Simulation summary

| Compound | Theory | Remark | Result |
|---|---|---|---|
| aluminum-doped 4H-SiC with a doping concentration of 10^20 cm⁻³, grown at 2100 °C, an anion share of 1 and a hydrogen pressure of 10^−1 bar | VASP (PBEsol) | hydrogen from H2 or its compound with the anion, whichever gives it the lower chemical potential | log10 of the free hole concentration p in cm⁻³ 19.40; acceptor level measured from the valence-band edge 0.160 eV; log10 dopant solubility [cm^-3] 20.62; chemical-potential supersaturation -0.607 eV |
| Heusler ScPt2Al | DFT-r2SCAN | - | ΔEf -1.18 eV/atom |